Calculated properties

Within DFT-r2SCAN, Dy2OS2 (Pnma) is found to have a square root of the a-axis mean-square displacement of S at 298 K of 0.093 Å, an RMS atomic displacement (S, b axis, 298 K) of 0.084 Å and a r.m.s. amplitude of thermal vibration of S along the c-axis at T = 298 K of 0.081 Å.

Within r2SCAN+U and HSE06, Fe3O4 (Cmcm) is found to have a maximum polar LO phonon wavenumber of 638 1/cm.

M-type HoTaO4 was studied in DFT-r2SCAN, where its εs equals 18.6.

stannite Cu2HgGeS4 was studied in HSE06 with spin–orbit coupling, where its intrinsic Seebeck coefficient at 600 K with DOS scattering equals -913 μV K⁻¹ and its intrinsic Seebeck coefficient at 900 K with DOS scattering equals -603 μV K⁻¹.

La4PdO7 (C2/m) was studied in DFT-r2SCAN (remark: has imaginary modes), where its most imaginary phonon frequency equals -165 1/cm, its phonon cutoff frequency equals 676 1/cm and its maximum longitudinal phonon frequency at the Gamma point equals 644 1/cm.

Within DFT-r2SCAN, Ag3PtF7 (Cm) is found to have a C44 of 11.1 GPa, a C55 of 17.2 GPa, a C66 of 12.9 GPa, a C15 of 10.3 GPa, a C25 of -5.3 GPa and a C35 of -1.2 GPa.

Within DFT-r2SCAN, Ca5Si2N6 (C2/c) (absolute temperature 600 K) is found to have a median mean free path Λ of thermal energy carriers of 1.2 nm, a median group velocity vg of the heat carriers of 2.2 km/s and a median τ of heat-carrying phonons of 0.58 ps.

Within r2SCAN+rVV10, AgIn3P2Se2 (P-4m2) (remark: without LO-TO splitting) is found to have a top zone-centre optical mode of 329 1/cm.

Within DFT-r2SCAN, D022 NbAl3 (I4/mmm) (at 300 K) (remark: metallic, and in good metals electrons carry most of the heat; the lattice part leaves out scattering by electrons, so may be too high) is found to have a lattice contribution to the thermal conductivity of 34 W m⁻¹ K⁻¹, a lattice thermal conductivity κl in the absence of isotopic disorder of 34 W m⁻¹ K⁻¹, a κL at 100 nm grain size of 22 W m⁻¹ K⁻¹, a phonon thermal diffusivity Dph of 15 mm²/s, an isochoric heat capacity per unit volume of 2.28 MJ/(m³ K) and an anharmonic linewidth/frequency (heat-capacity-weighted, %) of 0.50.

Within r2SCAN and HSE06, CuZnW2O8 (P1) is found to have a highest electromechanical coupling k² in the thickness-shear mode of 16.6 %, a largest thin-film piezoelectric coefficient e31,f of 1.76 C m⁻² and a highest figure of merit for piezoelectric energy harvesting of 18.6 GPa.

Within DFT-r2SCAN, BaSiO3 (C2/c) is found to have a barium phonon band centre of 104 1/cm, a silicon phonon band centre of 584 1/cm and an oxygen phonon band centre of 467 1/cm.

P-type carriers in InS (Pnnm) was studied in HSE06 with spin–orbit coupling, where its Seebeck coefficient at 900 K and a carrier concentration of 1e+18 cm⁻³ equals 651 μV K⁻¹, its Seebeck coefficient at 900 K and a carrier concentration of 1e+19 cm⁻³ equals 454 μV K⁻¹, its Seebeck coefficient at 900 K and a carrier concentration of 1e+20 cm⁻³ equals 262 μV K⁻¹ and its Seebeck coefficient at 900 K and a carrier concentration of 1e+21 cm⁻³ equals 113 μV K⁻¹.

Within DFT-r2SCAN, RbScO2 (R-3m) (absolute temperature 600 K) is found to have a lattice thermal conductivity along the a axis within a single 100 nm grain of 3.9 W m⁻¹ K⁻¹, a lattice thermal conductivity κL of an individual 100 nm crystallite along the b axis of 3.9 W m⁻¹ K⁻¹ and a κL along c in a single 100 nm grain of 2.0 W m⁻¹ K⁻¹.

PdPt4S8 (R-3m) (absolute temperature 600 K) was studied in DFT-r2SCAN, where its median velocity of phonons carrying heat along the best-conducting direction equals 2.0 km/s and its median τph (heat carriers, highest-κ direction) equals 2.0 ps.

Within HSE06 with spin–orbit coupling, electrons as charge carriers in ordered Ga0.2Al0.8P (Imm2) is found to have a maximum power factor divided by relaxation time at 300 K of 8.4 ×10¹⁰ W/(m K² s), a maximum power factor divided by relaxation time at 600 K of 23 ×10¹⁰ W/(m K² s) and a maximum power factor divided by relaxation time at 900 K of 45 ×10¹⁰ W/(m K² s).

Within DFT-r2SCAN, AgInGeS4 (I-4) (remark: signs depend on the cell's orientation) is found to have a NLO coefficient d31 of 17.7 pm/V and a NLO coefficient d14 of -17.5 pm/V.